Task: estimate the rev-vdW-DF2 with HSE06 band edges result for a Clᵢ center in 2H-WS₂ (atoms exchanged with reservoirs of the pure elements) (remark: a lower state may be missing; not converged with the cell's size; not checked against measurements).
Answer: formation energy (EF = Eg/2) 2.28 eV and defect charge state q (EF at midgap) -1 e

Task: estimate the rev-vdW-DF2//r2SCAN+rVV10 result for the reaction Al* + 3 F* + Hacac(g) → Al vacancy + AlF2(acac)(g) + HF(g) at a top Al atom (originally bonded to 3 O and 3 F) on fluorinated α-Al₂O₃(0001) with 15.3×10¹⁴ F/cm² (lateral cell area of 1.37 nm²) (remark: r2SCAN+rVV10 missed its lab check on which materials etch).
Answer: overall reaction energy per atom removed 2.97 eV

Task: estimate the r2SCAN+rVV10 on rescaled rev-vdW-DF2 geometries result for O in place of one Ta atom 3.7 Å below the N-terminated ε-TaN(10-11) surface (O relaxes off the site) (remark: the same calculation in rev-vdW-DF2 missed its lab check on pure metals; metastable, as a structure with a displaced host atom lies over 1 eV lower).
Answer: E_sub (O from H₂O(g) − H₂(g), Ta to Ta(s)) 3.81 eV

Task: estimate the DLPNO-CCSD(T)/CBS//B3LYP-D4 plus ωB97M-V/SMD solvation result for the aqueous cleavage of the Si-N bond of Si(OH)3-NHSiH3 (a cluster model of silicon nitride) by HCl (3 further explicit waters, etchant at 1 mol/L, its parts already together, an alternative to the lowest path found, direct path with no adduct) (remark: this method missed its lab check; ωB97M-V's Si-N barriers are far below those from measured etch rates).
Answer: largest free energy barrier at 25 °C measured from the reactants or any preceding minimum 50.4 kJ/mol

Task: estimate the HSE06 + Boltzmann transport with a constant relaxation time result for AgMo6Te6 (C2/m) (r2SCAN structure, axes b < c < a) (remark: the same calculation in r2SCAN missed its lab check on Hall coefficients for a constant mean free path; without dispersion, so weakly bound layers or chains may lie too far apart; the mean Hall coefficient's sign depends on the scattering that is assumed; so anisotropic that a polycrystal's value can lie far from the mean).
Answer: 295 K ordinary Hall coeff. (low field, avg. over directions, − for electrons, + for holes) 1.46 ×10⁻¹⁰ m³/C

Q: What does harmonic transition-state theory on optB88-vdW//rev-vdW-DF2 give for the decomposition of surface-bound MoO₂Cl₂ to surface-bound MoOCl₂ and O on Mo(110) already carrying 10.7 O adatoms per nm² (simulation cell of 1.12 nm² in the surface plane) (remark: the same calculation in rev-vdW-DF2 missed its lab check on clean surfaces' barriers; the layer rearranges into a higher form than its reference, and a lower one may exist; an adsorbed state may be short-lived; it may split as it lands; the layer has a lower arrangement that the search missed; the barrier may be far too high, as the path may not begin at the reactant's lowest pose; may be too fast, as any rise to the separated fragments isn't counted)?
A: The log10 of the forward rate coefficient in s⁻¹ at 200 °C is 6.7, the log10 of the forward rate coefficient in s⁻¹ at 300 °C is 7.7 and the log10 of the forward rate coefficient in s⁻¹ at 400 °C is 8.5.

Task: estimate the r2SCAN+rVV10 result for Bi on As's site in zinc-blende InAs (F-43m).
Answer: Q_Bader(Bi), q = 0 -0.50 e

Task: estimate the r²SCAN result for a Rh_Zr center in baddeleyite (ZrO₂) (μ_tot(q = -2) = 1 μB, μ_tot(q = -3) = 0 μB) (remark: one charge is never the lowest (negative U); such energies were too low in their lab check).
Answer: vertical emission energy for recombination of a conduction band electron with the defect in charge state -2 0.21 eV and E_abs for electron photoemission to the conduction band from q = -3 (vertical) 1.82 eV